When a (110)-oriented rock salt YN surface (20.8 Å film) is calculated with DFT-PBE, the mean distance to the closest neighbouring atom is 2.354 Å, the film thickness (nucleus to nucleus) is 18.86 Å and the minimum distance between any two atoms is 2.262 Å.
We ran DFT-PBE on the (110) surface of CsCl-type LaHg (space group Pm-3m) (11.1 Å film) and found that its mean distance to the closest neighbouring atom is 3.305 Å, its film thickness (nucleus to nucleus) is 8.264 Å and its minimum distance between any two atoms is 3.242 Å.